DFT results

1. triclinic YScGeSiO7 (P1): DFT (PBE) energy of mixing from Y2GeSiO7 and Sc2GeSiO7 in the Cm structure -3.186 meV/atom